Simulation summary

1. ZrNbMoCu (F$\bar{4}$3m): HSE formation energy 0.05 eV per atom
2. RhAsTe (Pmn2$_{1}$): HSE computed band gap 0.00 eV
3. Mn2CrSn (F-43m): optB88-vdW (remark: doubtful) density of states within about 0.2 eV of the Fermi level 1.464 states/eV per atom, mean Fermi velocity 1.550 10⁵ m/s, spin polarisation near the Fermi level -37.29 %, largest spin moment on one atom 2.703 μB
4. Hf$_{3}$O (R$\bar{3}$c): BEEF-vdW volume 17.4 Å³ per atom
5. wurtzite CdSe, uniaxial [11$\bar{2}$0] strain of -1.5%: PBEsol+D3 computed smallest direct gap 0.435 eV [experiment: unstrained CdSe (P63mc): band gap 1.74 eV (300 K)]
6. Ti2AgAu5 (Cmmm): r²SCAN formation energy -0.27 eV per atom
7. NiCu$_{2}$Al$_{3}$ (P$\bar{3}$m1): PET-OMat-S (machine-learned potential) (remark: without LO-TO splitting) highest zone-center phonon frequency 322 cm⁻¹
8. CaCrMnP2 (I-4m2), -3% biaxial strain in the (100) plane: PBEsol+SOC density of states within about 0.2 eV of the Fermi level 0.568 states/eV per atom, largest spin moment on one atom 1.604 μB, largest orbital moment on one atom, in size 0.022 μB
9. YOsGe$_{3}$ (I4mm): vdW-DF3-opt1 volume 19.0 Å³ per atom
10. Rb2SrCd2S4 (C2/m), -1% biaxial strain in the (001) plane: GGA-PBEsol lowest optical phonon at the zone centre (negative if imaginary) 47.63 cm⁻¹, mean electronic relative permittivity 4.607, long-wavelength refractive index (mean over directions) 2.147
11. RbScO2 (P4/nmm): HSE computed smallest direct gap 5.171 eV
12. BeS (P-3m1): HSE06+D3(BJ) computed band gap 4.51 eV [experiment: BeS (F-43m): band gap 5.5 eV]
13. MoGeAs (P3$_{2}$12): MACE-MPA-0 (machine-learned potential) bulk modulus 146 GPa
14. YIrCoO$_{6}$ (P312): GGA-PBEsol (remark: not the ground state) volume 11.5 Å³ per atom
15. SrPbF$_{4}$ (R$\bar{3}$m): WC computed smallest direct gap 4.949 eV
16. VS$_{2}$ (R$\bar{3}$m): rMS-RPBEl net magnetic moment 0.31 μB per atom